Ba in 10 nm of Ga23In13N36 by VASP (PBE+U) => energy of the defect level above the VB edge 0.9486 eV, base-10 logarithm of the SRH lifetime τ_SRH -7.54 s, log₁₀ IQE at 10 A/cm² 0.556 %
trigonal BiI2Sr2 (P-3m1, No. 164) by rev-vdW-DF2 => ΔH_f -1.30 eV per atom
1T-NbS2 (P-3m1), (0001) surface by PBE => work function Φ 5.37 eV
Hg3O2F2 (I213) by r2SCAN+rVV10 => atomic volume 15.4 A^3/atom
monoclinic Br2O2TlY (P21/m, No. 11) by r2SCAN+rVV10 => magnetic moment per atom 0.00 Bohr magnetons per atom
TlInCl6 (R-3) by HSE06 => calculated energy band gap 2.50 eV
LaGa2 (P4/nmm) by PBE => density ρ 6.35 g cm⁻³, E_coh 3.72 eV per atom, N(E_F) 0.91 per eV per atom
orthorhombic Pt2Si (diplatinum silicide) (Pnma, No. 62), (001) slab by r2SCAN => work function Φ 5.00 eV; vs experimental value: Pt2Si (I4/mmm): work function 5.6 eV
orthorhombic Ga4HLuNi (Cmcm, No. 63), non-spin-polarized by r2SCAN => ΔH_f -0.34 eV per atom
tetragonal Au2CsZn2 (I4/mmm, No. 139) by r2SCAN+rVV10 => ΔH_f -0.14 eV per atom
trigonal Eu2F2S (P-3m1, No. 164) by r2SCAN => Wulff shape elongation 1, flatness of the equilibrium crystal shape 1.09, fractional area of the dominant set of symmetry-equivalent faces on the Wulff polyhedron 82 %, area-weighted mean surface energy from the Wulff construction 0.47 J/m², 5 nm particle formation energy -3.334 eV per atom, sphericity of the Wulff shape 0.84
CN|Ge1Si1|CN with 20×10¹² electrons per cm² by our DFT code (LDA, rigid bands) => electric-field-induced change in E_g 23 meV
cubic ClPSr2 (Fd-3m, No. 227) by r2SCAN+rVV10 => magnetic moment per atom 0.00 Bohr magnetons per atom
tetragonal BiMg2Pt2Sb (I-42d, No. 122) by r2SCAN => ΔH_f -0.69 eV per atom
cubic AsBaNi (P213, No. 198) by PBEsol => magnetic moment per atom 0.00 Bohr magnetons per atom
cubic InPt2Zr (Fm-3m, No. 225) by r2SCAN => ΔH_f -0.91 eV per atom
CsSnCl3 (R3m) by r2SCAN+rVV10 => magnetic moment per atom 0.00 Bohr magnetons per atom
{Ca8Lu3Y1}[Hf8](Al12)O48:Ce by VASP (PBE) => lattice parameter a of the host crystal 12.498 angstrom, emission transition energy 2.861 eV
orthorhombic LiTiO(PO4) (lithium titanyl phosphate) (Pna21, No. 33) by r2SCAN => calculated energy band gap 3.50 eV
vacancy-ordered double perovskite cesium hexachlorostannate, (111) slab by band alignment in G0W0 (on r2SCAN's bands) => G0W0 ionization potential 8.88 eV, G0W0 electron affinity of the most stable surface 3.42 eV
Pd(100)|MgO|NiO|MgO at −0.65% strain by VASP (PBE+U) => workfunction 3.48 eV, E_order 80.4 meV, thickness-integrated film stress -22.6 N/m, interfacial separation energy 0.679 J/m²
monoclinic HfSSe (P21/m, No. 11) by r2SCAN+rVV10 => ΔH_f -1.67 eV per atom
ThPBr (Pmmn) by TASK => calculated E_g,dir^TASK − E_g,fund^TASK 0.04 eV
orthorhombic K2O2Zn (Ibam, No. 72) by r2SCAN => density ρ 3.49 g cm⁻³, decomposition energy ΔE_d (compound minus competing phases) -18 meV atom⁻¹, E_coh 3.24 eV per atom; vs experimental value: density 3.36 g/cm³ (single crystal, directly measured, not X-ray)